First-principles data

## MoRuRhCo [Pm], neutral Mo vacancy (site 2 of 2), 32-atom cell
r²SCAN results
DOS within ~0.4 eV of E_F: 0.772 states/eV per atom
electron spin polarization in an energy window around E_F: -12.83 %
total magnetic moment per cell: 11.03 μ_B
maximum atom-resolved spin moment: 1.781 μ_B

## ZrVGe (zirconium vanadium germanide) [I4/mmm, no. 139], hafnium-for-vanadium substitution, 1/10 substitution
r²SCAN results
DOS within ~0.4 eV of E_F: 0.580 states/eV per atom

## NbNiSi (niobium nickel silicide) [Imma, no. 74], neutral vacancy on the nickel sublattice, 36 atoms/cell
HSE results
DOS within ~0.4 eV of E_F: 0.463 states/eV per atom

## intermetallic ScZr3Rh12 [P4/mmm, no. 123], neutral vacancy on the rhodium sublattice (site 1 of 5), 32 atoms/cell
GGA-PBEsol results
DOS within ~0.4 eV of E_F: 0.922 states/eV per atom

## intermetallic Sr5Bi3 [P63/mcm, no. 193], yttrium-for-strontium substitution (3-fold site), 1/20 substitution
HSEsol results
DOS within ~0.4 eV of E_F: 0.235 states/eV per atom

## Mo2Re2S7Se [Pm]
r2SCAN+D3(BJ) results
DOS within ~0.4 eV of E_F: 0.403 states/eV per atom

## Al4Ti3C6 (aluminum titanium carbide) [R-3m, no. 166], oxygen-for-carbon substitution (next to 3 Al and 3 Ti), 16.7% O-doped
GGA-PBEsol results
remark: doubtful: the average over energy may be far from the value at the Fermi level itself, and can even change the other way
DOS within ~0.4 eV of E_F: 0.288 states/eV per atom

## Ta2TiC3 (tantalum titanium carbide) [P-3m1, no. 164]
SCAN+rVV10 results
DOS within ~0.4 eV of E_F: 0.295 states/eV per atom

## BeAg2SnSe4 (beryllium silver tin selenide) [I-42m, no. 121], copper-for-beryllium substitution, 1/4 substitution
GGA-PBEsol results
DOS within ~0.4 eV of E_F: 0.280 states/eV per atom

## intermetallic NbPt12Zn3 [P4/mmm, no. 123], aluminum-for-platinum substitution (site 1 of 5), 1/24 substitution
r²SCAN results
DOS within ~0.4 eV of E_F: 0.616 states/eV per atom

## V2Nb3Ta2C7 (vanadium niobium tantalum carbide) [R3m, no. 160]
HSE results
DOS within ~0.4 eV of E_F: 0.325 states/eV per atom

## intermetallic V2CoNi3 [C2, no. 5]
GGA-PBEsol results
DOS within ~0.4 eV of E_F: 1.075 states/eV per atom
VNi2–VCo2 mixing energy (Immm endmembers as reference): 6.809 meV per atom